* Al2Ru (Fm-3m), (110) surface, 4.1 Å film: optB88-vdW (remark: doubtful: it includes the strain energy of another functional's geometry) surface energy 1.57 J/m²
* InAlPAs(11-20) (R3m), 8.1 Å slab: DFT-LDA ⟨d_NN⟩ 2.409 Å, distance between the top and bottom atomic planes of the slab 7.014 Å, min. internuclear distance 2.333 Å
* HfTiSi4 (F222): PET-MAD-S 1.6 (machine-learned potential) (remark: without LO-TO splitting) top zone-centre optical mode 383 cm^-1
* Hg5Se2Te3 (R3m): PET-MAD-S 1.6 (machine-learned potential) compression modulus 41 GPa
* SrTe2 (Pa-3), (001) surface, 15.9 Å film: GGA-PBE surface energy 0.22 J/m²
* In2AlAsSb2(11-20) (P3m1), 6.7 Å slab: GGA-PBE E_vac − E_VBM 4.87 eV
* Ga8Te2Se3S3 (P3m1): PBE+D3(BJ) (remark: doubtful: the cell and its end members may not have kept one structure) E_mix (ref. Ga4TeSe3 and Ga4TeS3, both P3m1) 5.205 meV per atom
* CoNi5Cu2 (Pm): DFT-LDA near-Fermi-level density of states (DOS, window half-width ≈ 0.4 eV) 1.264 states/eV per atom, spin polarisation of the electronic states near the Fermi level -52.41 %, maximum site-projected spin moment 1.571 Bohr magnetons